Simulation summary

Compound & Space group & System & Theory & Result \\
\hline
orthorhombic Zr$_{3}$SiO$_{8}$ & Cmmm, no. 65 & V$_{O}$ (q = 0) center (next to 3 Zr), 24-atom simulation cell & r2SCAN & average displacement of first-nearest-neighbor atoms away from the defect site -0.064 Å; maximum change in position of a host atom 0.282 Å \\
cubic Cd$_{4}$SeS$_{3}$ & P-43m, no. 215 & - & PBE & cell volume per atom 27 A^3/atom \\
orthorhombic Al$_{2}$PSb & Ima2, no. 46 & - & PBEsol & calculated largest energy gap near the Fermi level 0.225 eV; calculated ε(lowest unoccupied) − ε(highest occupied) 0.225 eV \\
CsMn2P2 & I4/mmm & - & PBE & formation energy from the elements -0.5 eV/atom \\